Task: estimate the r²SCAN result for In5AlAs3Bi3 (P3m1) (uniaxial strain ∥ [11-20]: -1%).
Answer: mean transverse strain 0.274 %

Task: estimate the r²SCAN result for Zn3Ga2Se6 (R3) (uniaxial strain ∥ [0001]: +1%).
Answer: mean transverse strain -0.204 %

Q: What does r²SCAN+D3(BJ) give for Zr2SSeTe2 (P3m1) (uniaxial strain ∥ [11-20]: +0.5%)?
A: The mean transverse strain is -0.101 %.

Task: estimate the rev-vdW-DF2 result for 2H-molybdenum ditelluride (P63/mmc) (uniaxial strain ∥ [1-100]: +0.75%).
Answer: mean transverse strain -0.165 %

Q: What does r²SCAN give for ScGaAlN3 (P3m1) (uniaxial strain ∥ [1-100]: -1%)?
A: The mean transverse strain is 0.231 %.

Task: estimate the r²SCAN result for ScZnAlO4 (R3m) (-1.2% uniaxial strain along [0001]).
Answer: mean transverse strain 0.384 %

Task: estimate the r²SCAN result for Cs2AgAuTe2 (P-6m2) (uniaxial strain ∥ [0001]: +0.5%).
Answer: mean transverse strain -0.057 %

Q: What does r²SCAN give for Ir6SiGe (I-42m) (uniaxial strain ∥ [001]: +0.75%)?
A: The mean transverse strain is -0.238 %.

Q: What does r²SCAN give for TaNi5 (P-62m) (uniaxial strain ∥ [0001]: -4.5%)?
A: The mean transverse strain is 1.508 %.

Task: estimate the r²SCAN result for kesterite CZTSe (uniaxial strain ∥ [001]: -3%).
Answer: mean transverse strain 1.173 %

Q: What does r²SCAN give for SnGe4SSe4 (R3m) (uniaxial strain ∥ [0001]: -1%)?
A: The mean transverse strain is 0.192 %.

Q: What does r²SCAN give for SrMg2Sn2 (I4/mmm) (+1.2% uniaxial strain along [110])?
A: The mean transverse strain is -0.352 %.